First-principles data

## AuInSn (Cm, No. 8), Pb replacing In (Pb_In) (site 2 of 4), sublattice concentration 1/12
HISS results
DOS within ~0.4 eV of E_F: 0.303 states/eV per atom

## ordered Hf0.5Ti0.5W7 (Cmmm, No. 65), neutral W vacancy defect (Vac_W) (site 5 of 6), simulation box of 32 atoms
HSE06 results
DOS within ~0.4 eV of E_F: 0.460 states/eV per atom

## SrPt2In2 (P21/m)
r²SCAN results
DOS within ~0.4 eV of E_F: 0.449 states/eV per atom

## Ag2CuSnSe4 (I-4, No. 82), neutral Cu-on-Sn antisite (Cu_Sn), simulation box of 32 atoms
HSE06 results
DOS within ~0.4 eV of E_F: 0.501 states/eV per atom

## Ca4SnP (P4/mmm, No. 123), Ga replacing Sn (Ga_Sn), sublattice concentration 1/4
TM results
DOS within ~0.4 eV of E_F: 0.381 states/eV per atom

## BaIr4Ge6 (I-42m, No. 121)
HSE06 results
DOS within ~0.4 eV of E_F: 0.166 states/eV per atom

## Nb6PdGa (Pm-3)
PBEsol results
DOS within ~0.4 eV of E_F: 1.203 states/eV per atom

## ZrW13B14 (C2)
r2SCAN+SOC results
DOS within ~0.4 eV of E_F: 0.348 states/eV per atom